We ran r2SCAN+rVV10, an upper bound on orthorhombic LiInSe2 (lithium indium diselenide) in Pna21, orthorhombic and found that its barrier to reversing the polarisation is 110.2 meV per atom.